Computed values

| Crystal | Symmetry | System | Theory | Remark | Result |
|---|---|---|---|---|---|
| ScAl7N8 | Cm | Y on Sc's site, an ordered alloy | r2SCAN meta-GGA | - | shortest Y–N bond length, q = +1 2.13 Å; Δr(Y) from the lattice site, q = +1 0.13 Å |
| gallium(III) nitride | - | vacancy–cadmium complex (Va$_{N}$–Cd$_{Ga}$), total magnetic moment 0 μB for q = +2 and 1 μB for q = +1 | HSE06 + one-dimensional multiphonon theory | one charge is never the lowest (negative U); other routes probably dominate; such values missed their lab check badly, and real capture can be far faster | electron capture cross section by direct multiphonon emission at 300 K for the defect in charge state +2 3.2e-20 cm²; electron capture cross section by direct multiphonon emission at 150 K for the defect in charge state +2 5.2e-22 cm²; electron capture cross section by direct multiphonon emission at 450 K for the defect in charge state +2 7.9e-19 cm²; electron capture coefficient C$_{n}$ at 300 K by direct multiphonon capture, initial charge state +2 8.4e-13 cm³/s; local Arrhenius activation energy of the electron-capture cross-section σ$_{n}$ at about 300 K, trap charge +2 before capture 0.19 eV; σ$_{p}$(T = 300 K) for direct multiphonon capture of a hole at a defect of charge +1 7e-19 cm² |
| rupture of the Ge–O linkage of GeH$_{3}$-OH by HF acting together with H$_{3}$O⁺ in water | - | 3 extra explicit H2O, [preassociated etchant] = 1 M, associative mechanism | DLPNO-CCSD(T)/CBS//B3LYP-D4 plus ωB97M-V/SMD solvation | this method missed its lab check; rough, as its top isn't a saddle | Gibbs free energy barrier at 25 °C (largest rise from the reactants or any preceding minimum) 15.6 kJ mol⁻¹; log10 of the reaction rate per bond in 1/s from the Eyring equation at 25 °C with the preassociated etchant complex at 1 M 10.1 |
| β-Si3N4(0001) with 6.0 NH2 and 6.0 NH per nm² | - | Cl atom (in Cl2Hf; bonded to Hf; one of 2 alike) of the adsorbed product of the step N-H* + N-HfCl3* → (N)2HfCl2* + HCl (earlier: HfCl4 binds at N-H and loses Cl as HCl), coverage 0.67 per nm² | r²SCAN ΔSCF on r²SCAN+rVV10 geometries | its lab check passed, but had no case like this; the product may have lower forms | Cl 2p3/2 core-level binding energy (CLBE, from the surface's pre-adsorption vacuum level, aligned to one measured peak) 202.17 eV |
| alpha-quartz silicon dioxide | P3$_{2}$21 | magnesium–boron complex (Mg$_{Si}$–B$_{Si}$), charge -2, spin 1/2, about C1 symmetry, nucleus: Si with 4 O at 1.59 to 1.63 Å, 3.09 Å from the atom with the most spin | PBEsol on HSE06 geometries | the isotropic part lacks core polarization | ²⁹Si isotropic hyperfine coupling constant 2.06 MHz; axial component b of the ²⁹Si hyperfine tensor (A∥ = a + 2b) -0.56 MHz |
| a 3-layer stack of GaSe in AbbA BccB CaaC stacking | - | sites lettered from the bottom, anions in capitals | HSE06-D3(BJ) on r²SCAN+rVV10 geometries | not checked against measurements | dipole potential step (upper vacuum relative to lower vacuum) -30.6 mV; 2D electric polarization along the upward surface normal -0.271 pC/m |
| argutite (germanium oxide) | - | substitutional molybdenum on the germanium site | G0W0 from r²SCAN + r²SCAN relaxation energies | less sure for a partly filled d or f shell; the host's gap may be too narrow; not converged with the cell's size; not checked against measurements | (2+/1+) double donor level above the valence band 1.05 eV |
| the reaction Ta(CH3O)(NH)* → Ta(NH)* + CH3O* on N-terminated ε-TaN(10-11) | - | - | harmonic transition-state theory on optB88-vdW//rev-vdW-DF2 | the same calculation in rev-vdW-DF2 missed its lab check on barriers | log10 of the rate constant of the forward reaction in s⁻¹ at 200 °C 2.6; log10 of the rate constant of the forward reaction in s⁻¹ at 300 °C 4.3; log10 of the rate constant of the forward reaction in s⁻¹ at 400 °C 5.4; 300 °C reverse rate constant per site at unit coverages, log10(k/s⁻¹) 6.8 |
| an O vacancy with added 2 F near the interface of amorphous Al2O3 on amorphous InGaZnO4 | - | 1.4 Å into the amorphous Al2O3 from interface 2 | HSE06 hybrid DFT | one site in one model; a nearby site is lower; a lower state of another sort isn't counted; a lower structure may be missing; not checked against measurements | ΔE$_{pass}$ relative to F$_{2}$ molecules, E$_{F}$ at mid-gap of a-InGaZnO$_{4}$ (negative = exothermic) -5.29 eV; reaction energy of defect + 2 HF → passivated defect + H$_{2}$ (negative if exothermic), Fermi level at mid-gap of amorphous InGaZnO$_{4}$ 0.52 eV |
| BCl$_{3}$ on an otherwise clean Ir(111) surface | - | 0.98 intact molecules per nm² | rev-vdW-DF2 | at best metastable, as a reacted form is lower in r2SCAN+rVV10 | shortest B-Ir bond length between adsorbate and surface 2.13 Å |
| the gas-phase reaction SiF3(NH2) → SiF3 + NH2 | - | - | a collision-limit estimate on ωB97M(2)//PBE0-D3(BJ) | not checked against measurements | log₁₀ of the upper-bound high-pressure-limit rate coefficient in s⁻¹ at 200 °C -37.1; log₁₀ of the upper-bound high-pressure-limit rate coefficient in s⁻¹ at 300 °C -27.5; log₁₀ of the upper-bound high-pressure-limit rate coefficient in s⁻¹ at 400 °C -20.8 |
| O in place of one Ti atom in the top plane of the Si/Ti-terminated C54-TiSi2(131) surface | - | a < b < c setting, O relaxes off-site | BEEF-vdW on rescaled rev-vdW-DF2 geometries | the same calculation in rev-vdW-DF2 missed its lab check on pure metals; metastable, as the impurity lies lower away from the site | E$_{f}$(O_Ti) referenced to H$_{2}$O(g) − H$_{2}$(g) and solid Ti 0.70 eV; E$_{segr}$ from a like site at 4.6 Å depth to this site (negative if exothermic) -2.92 eV |
| adsorbate-free wurtzite-type ZnO(10$\bar{1}$0) | - | N atom (in C6H18HfN3; bonded to 2 C and Hf, and to Zn of the surface; one of 2 alike) of the adsorbed product of the step Hf(NMe2)4 → Hf(NMe2)3* + NMe2*, surface coverage 0.75 nm⁻² | PBEsol ΔSCF on r²SCAN+rVV10 geometries | its lab check passed, but had no case like this; the product may have lower forms | N 1s core-level binding energy (CLBE, from the surface's pre-adsorption vacuum level, aligned to one measured peak) 403.73 eV |
| cubic zinc-blende Al$_{0.75}$Sc$_{0.25}$N with 4.17% of the cations substituted by Lu | - | cell and ions relaxed to zero stress, single Al$_{34}$Sc$_{12}$Lu$_{2}$N$_{48}$ SQS cell | DFT-LDA | not checked against measurements | lattice parameter a 4.486 Å |
| F–P bond scission of PF* to F* + P* over the Co/Si termination of CoSi(100) | - | - | optB88-vdW//rev-vdW-DF2 | the same calculation in rev-vdW-DF2 missed its lab check | intrinsic activation energy of the surface step, from the adsorbed reactant 0.31 eV |
| Cs | Fm-3m | r2SCAN structure | r²SCAN with spin–orbit coupling | - | average Fermi velocity 6.35 ×10⁵ m/s |
| anatase (titania) | - | titanium–oxygen divacancy (Va$_{Ti}$–Va$_{O}$), charge -1, spin 1/2, about Cs symmetry, nucleus: O with 3 Ti at 1.93 to 2.00 Å, 2.66 Å from the atom with the most spin, mean of 2 alike | HSE06 hybrid DFT | this charge is never the stable one | Fermi contact hyperfine coupling a$_{iso}$ of ¹⁷O -10.7 MHz; ¹⁷O axial hyperfine parameter b with A∥ = a + 2b -7.12 MHz; ¹⁷O quadrupolar coupling constant C$_{Q}$ -1.22 MHz; nuclear quadrupole coupling asymmetry η 0.34; local spin population from Voronoi analysis 0.040 electrons; atomic s spin population ρ$_{s}$ (PAW sphere) 0.002 electrons |
| gaseous LuH | - | name: lutetium monohydride | binary-encounter-Bethe (BEB) theory on Hartree-Fock orbitals with an ωB97M-V threshold | not checked against measurements; Hartree-Fock's electronic state may differ from DFT's | k$_{ion}$ (Maxwellian electrons, k$_{BT}$ = 2 eV) 1.5e-15 m³/s; k$_{ion}$ (Maxwellian electrons, k$_{BT}$ = 3 eV) 6.3e-15 m³/s; k$_{ion}$ (Maxwellian electrons, k$_{BT}$ = 5 eV) 2.3e-14 m³/s; k$_{ion}$ (Maxwellian electrons, k$_{BT}$ = 10 eV) 7.2e-14 m³/s |
| unsupported (111) nanosheet comprising 5 cationic layers of m-HfO$_{2}$ (P21/c) | - | 6 H$_{2}$O adsorbed on each surface per 49 Å² cell | r²SCAN+rVV10 | not checked against measurements | mean effective coordination number CN_eff for cation plane 1 from the top surface and its counterpart from the bottom surface 6.8; mean effective coordination number CN_eff for cation plane 2 from the top surface and its counterpart from the bottom surface 6.7; mean effective coordination number CN_eff for cation plane 3 from the top surface and its counterpart from the bottom surface 6.7 |
| amorphous indium gallium zinc oxide with an atomic ratio of In:Ga:Zn = 1:2:1 | - | O atom (bonded to 1 In and 2 Ga; 2.64 Å from the defect) at interstitial H (charge +1; as a hydroxyl; nearest metals Ga at 2.4 Å, Ga at 2.4 Å, Zn at 2.4 Å, Ga at 2.7 Å and Zn at 2.9 Å) | HSE06 on r²SCAN geometries | such values missed their lab check; a learned potential made the glass | C_Q(¹⁷O) 7.26 MHz |
| (2×1)-reconstructed Si(100) surface with each dimer atom capped by one H | - | C atom (in C7H7O; bonded to 3 C) of reacted benzaldehyde (turned into C7H7O (with H from the slab, on Si)), surface coverage 0.85 nm⁻² | HSE06 ΔSCF on r²SCAN+rVV10 geometries | its lab check passed, but had no case like this; other products may be lower | C 1s core-level binding energy (CLBE, from the surface's pre-adsorption vacuum level, aligned to one measured peak) 289.38 eV |
| Sc substituting for Al at the Σ3 (112)[1-10] symmetric tilt grain boundary in L12 Al3Sc | - | substituting on the most open Al site, one antisite atom per 1.64 nm² | r2SCAN meta-GGA | not checked against measurements | segregation energy relative to a substitutional site in bulk Al$_{3}$Sc (negative = favorable segregation) -0.81 eV |
| amorphous In-Ga oxide (In:Ga = 1:1) | - | O atom (bonded to 1 In and 2 Ga; 2.75 Å from the defect) at an O vacancy (charge 0; the missing O was bonded to 3 In; nearest metals In at 1.8 Å, In at 2.0 Å, In at 2.0 Å, Ga at 3.2 Å and In at 3.6 Å) | r2SCAN meta-GGA | not checked against measurements; a learned potential made the glass; with the core hole its sign may differ | initial-state O 1s core-level binding energy shift relative to the O average in the defect-free film 0.51 eV; O 1s binding energy shift in the initial-state approximation, relative to the same atom without the defect 0.13 eV |
| monoclinic zirconium oxide | P2$_{1}$/c | substitutional zinc on the zirconium site, most stable geometry for each charge state | r2SCAN meta-GGA | not checked against measurements | relaxation volume ΔV$_{rel}$ of the -2 charge state, Fermi energy at the valence band edge 2.8 Å3; relaxation volume at charge -2, Fermi level at the bottom of the conduction band 2.6 Å3; slope of defect formation energy vs. (001) biaxial tensile strain, charge state -2, Fermi level at VBM -48 meV/%; slope of defect formation energy vs. tensile strain, uniaxial stress along [100], charge -2, Fermi level at the valence band edge -81 meV/% |